a free-standing (001) film of 2 cation layers cut from polar orthorhombic (Pca21) Hf0.5Zr0.5O2, polar axis c, Hf and Zr in alternate planes, with 2 H2O taken up on each face per 26 Å² cell by r2SCAN on r2SCAN+rVV10 geometries (remark: not checked against measurements; it may have no barrier to the lower form; sensitive to the arrangement of H; only metastable) → vacuum level offset ΔE_vac (positive polar face minus negative polar face) -0.33 eV
free-standing ZrO₂ slab (parent phase: polar orthorhombic Pca21, orientation: (111), cation layers: 3), polar axis c, with 4 H2O taken up on each face and 1 × (H⁺ taken off on the positive face and H⁺ added on the negative face) per 46 Å² cell by r2SCAN on r2SCAN+rVV10 geometries (remark: not checked against measurements; some molecules are loosely bound and turn easily; sensitive to the arrangement of H) → vacuum level offset ΔE_vac (positive polar face minus negative polar face) 0.59 eV
free-standing cubic (P-43m) HfO₂(111) slab with 5 cation layers, at -6% biaxial strain, bare, held to its symmetry by PBEsol on r2SCAN+rVV10 geometries (remark: not checked against measurements; keeps its phase only while its symmetry is held) → vacuum level offset ΔE_vac (positive polar face minus negative polar face) -0.31 eV